First-principles data

| Formula | Case | Theory | Remark | Distance from the Ru atom to its nearest neighbour, S (charge -1) [Å] | Displacement of the Ru atom from the lattice site (charge -1) [Å] | Distance from the Ru atom to its nearest neighbour, S (charge -3) [Å] | Displacement of the Ru atom from the lattice site (charge -3) [Å] |
|---|---|---|---|---|---|---|---|
| stibnite antimony trisulfide | substitutional ruthenium on the antimony site, Wyckoff position 4c, coordinated by 5 S at an average distance of 2.70 Å | HSE06 hybrid DFT | this charge state isn't settled | 2.25 | 0.30 | 2.33 | 0.36 |